DFT results

Calculations on PdLi2P2O7 (No. 74) with r2SCAN + spin-orbit coupling yield a spin splitting of the valence band of 0.00 meV, a k-linear spin-splitting coefficient of the valence band of 0.00 eV Å, a SOC-induced conduction-band spin splitting of 0.00 meV and a SOC-induced spin-splitting parameter α (conduction band) of 0.00 eV Å. Calculations on Ta3CS3 (P21/m) with r2SCAN yield a reflectance at 450 nm of 47 %, a reflectance at 550 nm of 50 %, a reflectance at 633 nm of 48 % and a reflectance at 650 nm of 48 %. Calculations on Ba(NH3)2Br2 (R-3m) with r2SCAN+rVV10 yield an energy separation between the two highest valence bands of 0.51 eV. Calculations on ZnZr4Sb (No. 124) with r2SCAN yield a modulus of the zinc nuclear quadrupole coupling e²Qq/h of 7.77 MHz, a highest nuclear quadrupole resonance frequency of zinc of 2.33 MHz, a zz component of the Sb electric-field-gradient tensor in its principal axis system of 26.9 ×10²¹ V/m², a quadrupole asymmetry parameter for antimony of 0.00, a modulus of the antimony nuclear quadrupole coupling e²Qq/h of 354 MHz and a highest nuclear quadrupole resonance frequency of antimony of 106 MHz.